DFT results

[PBEsol] cubic ZrRuMnAl [F-43m, #216]: density of states within about 0.2 eV of the Fermi level = 1.099 states/eV per atom, mean Fermi velocity = 1.679 10⁵ m/s, spin polarisation near the Fermi level = -90.62 %, largest spin moment on one atom = 1.960 μB, magnetocrystalline anisotropy (positive for an easy axis) = 0.000 meV/atom, magnetocrystalline anisotropy per volume (positive for an easy axis) = 0.000 MJ/m³
[PBEsol] Mg2Co2Ga3 [C2/m]: density of states within about 0.2 eV of the Fermi level = 0.580 states/eV per atom